HSE06 on r2SCAN geometries gives an O atom (bonded to 2 Ga and 2 Zn; 3.97 Å from the defect) at interstitial H (charge -1; as a hydroxyl; nearest metals Zn at 2.5 Å, Ga at 2.6 Å, Ga at 2.6 Å, Zn at 2.7 Å and In at 3.0 Å) in amorphous InGaZnO4 (a-InGaZnO4) (remark: such values missed their lab check; a learned potential made the glass; it may ionize in a larger cell; metals trap two of the electrons, and in HSE06 such forms are almost never as stable as charge +1; includes a lasting rearrangement of the glass) a NQCC C_Q for ¹⁷O of -2.66 MHz.
r2SCAN gives an O atom (bonded to 2 In and 2 Zn; 2.67 Å from the defect) at interstitial H (charge -1; as H on metal; nearest metals Zn at 1.6 Å, Zn at 1.9 Å, In at 2.7 Å, Zn at 2.9 Å and Zn at 2.9 Å) in amorphous In-Zn oxide (In:Zn = 1:3) (remark: such values missed their lab check; a learned potential made the glass; usually not the lowest form at this charge; includes a lasting rearrangement of the glass) a NQCC C_Q for ¹⁷O of -2.09 MHz and an asymmetry parameter of the nuclear quadrupole interaction of 0.85.